DFT results

## Cd2Cs2O3 (space group P2_1/c)
r2SCAN meta-GGA results
r2SCAN gap without SOC: 1.21 eV

## PtBr2 (space group R-3m)
r2SCAN meta-GGA results
r2SCAN gap without SOC: 1.68 eV

## In5Se5Br (space group Pmn21)
r2SCAN meta-GGA results
r2SCAN gap without SOC: 0.91 eV

## BrGeTe (space group C2/m)
r2SCAN meta-GGA results
r2SCAN gap without SOC: 0.95 eV

## C11H9Cl2NO5 (space group P-1)
r2SCAN meta-GGA results
r2SCAN gap without SOC: 1.60 eV

## O6Pt2Rb2Zn (space group C2/m)
r2SCAN meta-GGA results
r2SCAN gap without SOC: 2.34 eV

## C14H12ClN5 (space group P-1)
r2SCAN meta-GGA results
r2SCAN gap without SOC: 3.40 eV

## clinopyroxene CaGe2MgO6
r2SCAN meta-GGA results
r2SCAN gap without SOC: 4.06 eV

## C18H15NO6 (space group P-1)
r2SCAN meta-GGA results
r2SCAN gap without SOC: 2.49 eV

## BaC2O6Rb2 (space group R-3m)
r2SCAN meta-GGA results
r2SCAN gap without SOC: 4.15 eV

## AcS3Si (space group P2_1/c)
r2SCAN meta-GGA results
r2SCAN gap without SOC: 3.12 eV

## C24H24B2O6 (space group P-1)
r2SCAN meta-GGA results
r2SCAN gap without SOC: 3.19 eV

## Ca2Mg(AsO4)2·2H2O (space group P21/c)
r2SCAN meta-GGA results
r2SCAN gap without SOC: 4.95 eV

## matlockite-type yttrium oxychloride
r2SCAN meta-GGA results
r2SCAN gap without SOC: 5.61 eV

## AgO5TeV (space group P2_1/c)
r2SCAN meta-GGA results
r2SCAN gap without SOC: 2.64 eV

## AsCuTe2 (space group Pnma)
r2SCAN meta-GGA results
r2SCAN gap without SOC: 0.29 eV

## Cs2KLiSe2 (space group Ibam)
r2SCAN meta-GGA results
r2SCAN gap without SOC: 2.80 eV

## InSbSe (space group Cm)
r2SCAN meta-GGA results
r2SCAN gap without SOC: 1.23 eV

## Ra2HgF6 (space group Immm)
r2SCAN meta-GGA results
r2SCAN gap without SOC: 3.55 eV

## K4WO5 (space group P-1)
r2SCAN meta-GGA results
r2SCAN gap without SOC: 3.96 eV

## C22H19NOSe (space group P1)
r2SCAN meta-GGA results
r2SCAN gap without SOC: 2.28 eV

## Ag2PRbSe4 (space group I222)
r2SCAN meta-GGA results
r2SCAN gap without SOC: 0.73 eV

## TlF (space group Pbcm)
r2SCAN meta-GGA results
r2SCAN gap without SOC: 3.16 eV

## As2BaNa3PSr2 (space group Amm2)
r2SCAN meta-GGA results
r2SCAN gap without SOC: 1.60 eV

## La2ZrN2S2 (space group I4/mmm)
r2SCAN meta-GGA results
r2SCAN gap without SOC: 1.03 eV

## BiInNi2Ti2 (space group I-42d)
r2SCAN meta-GGA results
r2SCAN gap without SOC: 0.47 eV

## HfKO3Rb (space group C2/c)
r2SCAN meta-GGA results
r2SCAN gap without SOC: 3.98 eV

## rock salt lead polonide
r2SCAN meta-GGA results
r2SCAN gap without SOC: 0.59 eV

## Rb3Cd2Br3Cl4 (space group Immm)
r2SCAN meta-GGA results
r2SCAN gap without SOC: 2.57 eV

## RbTl(BH4)2 (space group R-3m)
r2SCAN meta-GGA results
r2SCAN gap without SOC: 4.96 eV

## Fr2I4Se (space group I4/mmm)
r2SCAN meta-GGA results
r2SCAN gap without SOC: 1.73 eV

## H4N12P6Sr (space group Fmm2)
r2SCAN meta-GGA results
r2SCAN gap without SOC: 5.10 eV